First-principles data

1. B4AsP3 (space group Pmn21): DFT-HSE06 calculated direct band gap 1.82 eV, calculated E_g (with SOC) 1.66 eV, ρ_calc 3.64 g/cm³, energy above the convex hull of competing phases 22 meV/atom
2. LiBe2AlTe4 (lithium beryllium aluminum telluride) (space group I-42m): DFT-r2SCAN calculated direct band gap 2.55 eV
3. PdF2 (palladium fluoride) (space group P21/c): DFT-HSE06 calculated direct band gap 2.90 eV, calculated E_g (with SOC) 2.80 eV, ρ_calc 4.94 g/cm³, energy above the convex hull of competing phases 14 meV/atom; vs expt.: PdF2 (phase not stated): density = 5.8 g/cm³ (293 K)
4. TeSO5 (space group P-1): DFT-HSE06 calculated direct band gap 5.01 eV
5. Ba3Cu2O5 (barium copper oxide) (space group Immm): DFT-HSE06 calculated direct band gap 2.78 eV
6. Cu3Au4Al7O14 (space group R-3m): DFT-HSE06 calculated direct band gap 2.65 eV, calculated E_g (with SOC) 1.76 eV
7. Ca3TeSeS (space group P3m1): DFT-HSE06 calculated direct band gap 3.08 eV, calculated E_g (with SOC) 1.89 eV
8. CrVO4-type InPO4 (space group Cmcm): DFT-HSE06 calculated direct band gap 4.75 eV, calculated E_g (with SOC) 4.46 eV; vs expt.: band gap = 4.5 eV (orthorhombic)